DFT results

CdZnTe2(100) [zincblende (110)] deposited on GeSe(001) by r²SCAN+rVV10 with HSE06 band edges => barrier height for holes going from CdZnTe2 to GeSe -0.380 eV, barrier height for electrons going from GeSe to CdZnTe2 -0.183 eV
TlInS2(0001) deposited on Ca3AsN(110) by r²SCAN+rVV10 with HSE06 band edges => barrier height for holes going from TlInS2 to Ca3AsN -0.908 eV, barrier height for electrons going from Ca3AsN to TlInS2 -1.75 eV
BAs(110) deposited on Ge(110), lattice match 2 by r²SCAN+rVV10 with HSE06 band edges => barrier height for holes going from BAs to Ge -0.0618 eV, barrier height for electrons going from Ge to BAs 1.02 eV
hexagonal GaN(10-10) deposited on AlInN2(010) [wurtzite (10-10)] by r²SCAN+rVV10 with HSE06 band edges => barrier height for holes going from GaN to AlInN2 0.0444 eV, barrier height for electrons going from AlInN2 to GaN 0.729 eV
Pa-3 SrN2O6(110) on Pn-3m Cu2O(110) by r²SCAN+rVV10 with HSE06 band edges => barrier height for holes going from SrN2O6 to Cu2O -4.23 eV, barrier height for electrons going from Cu2O to SrN2O6 -0.398 eV
GaP(110) deposited on La2Zr2O7(110) by r²SCAN+rVV10 with HSE06 band edges => barrier height for holes going from GaP to La2Zr2O7 2.72 eV, barrier height for electrons going from La2Zr2O7 to GaP -0.618 eV
AlGaAs2(001) [zincblende (100)] deposited on PrN(100) by r²SCAN+rVV10 with HSE06 band edges (remark: 4f levels left out) => barrier height for holes going from AlGaAs2 to PrN 0.372 eV, barrier height for electrons going from PrN to AlGaAs2 1.70 eV
TlBiS2(10-14) deposited on monoclinic Ga2O3(100) by r²SCAN+rVV10 with HSE06 band edges => barrier height for holes going from TlBiS2 to Ga2O3 2.93 eV, barrier height for electrons going from Ga2O3 to TlBiS2 -0.843 eV
R-3m LaCuO2(11-20) on R3c LiNbO3(11-20) by r²SCAN+rVV10 with HSE06 band edges => barrier height for holes going from LaCuO2 to LiNbO3 2.60 eV, barrier height for electrons going from LiNbO3 to LaCuO2 1.38 eV
ThOS(001) deposited on CuInSe2(110) by r²SCAN+rVV10 with HSE06 band edges => barrier height for holes going from ThOS to CuInSe2 -1.33 eV, barrier height for electrons going from CuInSe2 to ThOS -0.226 eV
SrTiO3(110) deposited on La3TaO7(001) by r²SCAN+rVV10 with HSE06 band edges => barrier height for holes going from SrTiO3 to La3TaO7 -0.944 eV, barrier height for electrons going from La3TaO7 to SrTiO3 -2.54 eV
R-3m RbPrSe2(10-14) on R-3m RbLaS2(10-14) by r²SCAN+rVV10 with HSE06 band edges (remark: 4f levels left out) => barrier height for holes going from RbPrSe2 to RbLaS2 0.793 eV, barrier height for electrons going from RbLaS2 to RbPrSe2 -0.120 eV
AlGa3N4(010) [wurtzite (11-20)] deposited on WO3(001) by r²SCAN+rVV10 with HSE06 band edges => barrier height for holes going from AlGa3N4 to WO3 1.60 eV, barrier height for electrons going from WO3 to AlGa3N4 3.67 eV
C2/c SrGeO3(10-1) on Pnma YCuS2(100) by r²SCAN+rVV10 with HSE06 band edges => barrier height for holes going from SrGeO3 to YCuS2 -3.06 eV, barrier height for electrons going from YCuS2 to SrGeO3 -0.442 eV
BaZrN2(001) deposited on Si(100) by r²SCAN+rVV10 with HSE06 band edges => barrier height for holes going from BaZrN2 to Si -0.448 eV, barrier height for electrons going from Si to BaZrN2 0.419 eV
SrMg2As2(0001) deposited on orthorhombic CsPbBr3(010) by r²SCAN+rVV10 with HSE06 band edges => barrier height for holes going from SrMg2As2 to CsPbBr3 0.770 eV, barrier height for electrons going from CsPbBr3 to SrMg2As2 0.961 eV